DFT results

r²SCAN+U run on NiSn(PO₄)₂ [P2₁/m], evaluated at temperature T = 600 K finished: cubic anharmonic force as a percentage of the harmonic force at classical thermal displacements = 17, 100 × τ_4ph⁻¹/τ_total⁻¹ for heat-carrying modes = 11, percentage contribution of tunneling to thermal conductivity = 11
DFT-r2SCAN run on Ca3SeO6 [R-3], at 300 K finished: cubic anharmonic force as a percentage of the harmonic force at classical thermal displacements = 12, 100 × τ_4ph⁻¹/τ_total⁻¹ for heat-carrying modes = 3, percentage contribution of tunneling to thermal conductivity = 5
DFT-r2SCAN run on Mn₃GaVSe₈ [R3m], evaluated at temperature T = 300 K finished: cubic anharmonic force as a percentage of the harmonic force at classical thermal displacements = 22, 100 × τ_4ph⁻¹/τ_total⁻¹ for heat-carrying modes = 5, percentage contribution of tunneling to thermal conductivity = 10
r²SCAN+U run on Sr₂CoUO₆ [P2₁/c], evaluated at temperature T = 300 K finished: cubic anharmonic force as a percentage of the harmonic force at classical thermal displacements = 14, 100 × τ_4ph⁻¹/τ_total⁻¹ for heat-carrying modes = 7, percentage contribution of tunneling to thermal conductivity = 14
DFT-r2SCAN run on Na₃LiWO₅ [P-1], evaluated at temperature T = 300 K finished: cubic anharmonic force as a percentage of the harmonic force at classical thermal displacements = 18, 100 × τ_4ph⁻¹/τ_total⁻¹ for heat-carrying modes = 8, percentage contribution of tunneling to thermal conductivity = 18
DFT-r2SCAN run on SrCu₂(TeO₃)₂Cl₂ [P2₁], evaluated at temperature T = 600 K finished: cubic anharmonic force as a percentage of the harmonic force at classical thermal displacements = 25, 100 × τ_4ph⁻¹/τ_total⁻¹ for heat-carrying modes = 14, percentage contribution of tunneling to thermal conductivity = 40
r²SCAN+rVV10 run on BiSe2 [C2/m], at 300 K finished: cubic anharmonic force as a percentage of the harmonic force at classical thermal displacements = 20, 100 × τ_4ph⁻¹/τ_total⁻¹ for heat-carrying modes = 10, percentage contribution of tunneling to thermal conductivity = 5
DFT-r2SCAN run on Ba₃In₂MoO₉ [Immm], evaluated at temperature T = 300 K finished: cubic anharmonic force as a percentage of the harmonic force at classical thermal displacements = 16, 100 × τ_4ph⁻¹/τ_total⁻¹ for heat-carrying modes = 19, percentage contribution of tunneling to thermal conductivity = 31
DFT-r2SCAN run on Ge3O4 [P42/mbc], at 300 K finished: cubic anharmonic force as a percentage of the harmonic force at classical thermal displacements = 14, 100 × τ_4ph⁻¹/τ_total⁻¹ for heat-carrying modes = 5, percentage contribution of tunneling to thermal conductivity = 5
DFT-r2SCAN run on BiInTeO₆ [P-31c], evaluated at temperature T = 600 K finished: cubic anharmonic force as a percentage of the harmonic force at classical thermal displacements = 20, 100 × τ_4ph⁻¹/τ_total⁻¹ for heat-carrying modes = 15, percentage contribution of tunneling to thermal conductivity = 22
DFT-r2SCAN run on CuTaO₃ [C2/m], evaluated at temperature T = 600 K finished: cubic anharmonic force as a percentage of the harmonic force at classical thermal displacements = 23, 100 × τ_4ph⁻¹/τ_total⁻¹ for heat-carrying modes = 29, percentage contribution of tunneling to thermal conductivity = 31
r²SCAN+U run on Ba₃CoRu₂O₉ [P-3m1], evaluated at temperature T = 300 K finished: cubic anharmonic force as a percentage of the harmonic force at classical thermal displacements = 17, 100 × τ_4ph⁻¹/τ_total⁻¹ for heat-carrying modes = 4, percentage contribution of tunneling to thermal conductivity = 7
r²SCAN+rVV10 run on Ba6P3O [Cmc21], at 300 K finished: cubic anharmonic force as a percentage of the harmonic force at classical thermal displacements = 23, 100 × τ_4ph⁻¹/τ_total⁻¹ for heat-carrying modes = 6, percentage contribution of tunneling to thermal conductivity = 12
DFT-r2SCAN run on Ba₂Zr₃O₈ [C2/m], evaluated at temperature T = 300 K finished: cubic anharmonic force as a percentage of the harmonic force at classical thermal displacements = 15, 100 × τ_4ph⁻¹/τ_total⁻¹ for heat-carrying modes = 4, percentage contribution of tunneling to thermal conductivity = 7
DFT-r2SCAN run on SmAsO4 [I41/a], at 300 K finished: cubic anharmonic force as a percentage of the harmonic force at classical thermal displacements = 14, 100 × τ_4ph⁻¹/τ_total⁻¹ for heat-carrying modes = 3, percentage contribution of tunneling to thermal conductivity = 2
DFT-r2SCAN run on CuAl₂CrTi₂S₈ [Cm], evaluated at temperature T = 600 K finished: cubic anharmonic force as a percentage of the harmonic force at classical thermal displacements = 26, 100 × τ_4ph⁻¹/τ_total⁻¹ for heat-carrying modes = 9, percentage contribution of tunneling to thermal conductivity = 8
r²SCAN+U run on BiMn3(BO3)4 [C2], at 300 K finished: cubic anharmonic force as a percentage of the harmonic force at classical thermal displacements = 13, 100 × τ_4ph⁻¹/τ_total⁻¹ for heat-carrying modes = 9, percentage contribution of tunneling to thermal conductivity = 12
r²SCAN+rVV10 run on ordered BaTe₀.₇₅Se₀.₂₅ [Pmmm], evaluated at temperature T = 300 K finished: cubic anharmonic force as a percentage of the harmonic force at classical thermal displacements = 20, 100 × τ_4ph⁻¹/τ_total⁻¹ for heat-carrying modes = 17, percentage contribution of tunneling to thermal conductivity = 4
DFT-r2SCAN run on Ga₄Al₂O₉ [P-3c1], evaluated at temperature T = 600 K finished: cubic anharmonic force as a percentage of the harmonic force at classical thermal displacements = 17, 100 × τ_4ph⁻¹/τ_total⁻¹ for heat-carrying modes = 8, percentage contribution of tunneling to thermal conductivity = 17
r²SCAN+rVV10 run on Rb₂Te₅ [C2/m], evaluated at temperature T = 300 K finished: cubic anharmonic force as a percentage of the harmonic force at classical thermal displacements = 27, 100 × τ_4ph⁻¹/τ_total⁻¹ for heat-carrying modes = 13, percentage contribution of tunneling to thermal conductivity = 13
r²SCAN+rVV10 run on AgCuPSe₄ [I-4], evaluated at temperature T = 300 K finished: cubic anharmonic force as a percentage of the harmonic force at classical thermal displacements = 23, 100 × τ_4ph⁻¹/τ_total⁻¹ for heat-carrying modes = 27, percentage contribution of tunneling to thermal conductivity = 15
DFT-r2SCAN run on Ru₇B₃ [P6₃mc], evaluated at temperature T = 300 K finished: cubic anharmonic force as a percentage of the harmonic force at classical thermal displacements = 17, 100 × τ_4ph⁻¹/τ_total⁻¹ for heat-carrying modes = 5, percentage contribution of tunneling to thermal conductivity = 9
r²SCAN+rVV10 run on WSeS (tungsten sulfide selenide) [P-6m2], evaluated at temperature T = 600 K finished: cubic anharmonic force as a percentage of the harmonic force at classical thermal displacements = 17, 100 × τ_4ph⁻¹/τ_total⁻¹ for heat-carrying modes = 9, percentage contribution of tunneling to thermal conductivity = 0.00
DFT-r2SCAN run on TiRu₃O₈ [Immm], evaluated at temperature T = 300 K finished: cubic anharmonic force as a percentage of the harmonic force at classical thermal displacements = 14, 100 × τ_4ph⁻¹/τ_total⁻¹ for heat-carrying modes = 7, percentage contribution of tunneling to thermal conductivity = 2